Computed values

Mo(110) surface reaction step Al(CH3)3Cl(s) + MoCl4(s) → Al(CH3)2Cl(s) + Mo(CH3)Cl4(s), with (s) denoting an adsorbed surface species
functional: rev-vdW-DF2
remark: this method missed its lab check; a pose with a barely broken bond is lower; only an estimate, as no saddle converged; a reactant or product has no intact minimum; the top lies below the separated reactants or products
activation barrier from the separately adsorbed reactants: -0.50 eV

the reaction CCHCHCHC* + O* → CCHCHCC* + OH* on Rh(211)
functional: RPBE//rev-vdW-DF2
activation barrier from the separately adsorbed reactants: 1.82 eV

surface step CH3C(CH)C(CH2)(CH3)O* + O* → CH3C(C)C(CH2)(CH3)O* + OH* on the (0001) face of ruthenium
functional: rev-vdW-DF2
remark: this method missed its lab check
activation barrier from the separately adsorbed reactants: 1.36 eV

the reaction Ir(CH2CHCH2)2* + O* → Ir(CH2CHCH2)(CH2CCH2)* + OH* on Ir(211)
functional: RPBE//rev-vdW-DF2
activation barrier from the separately adsorbed reactants: 1.84 eV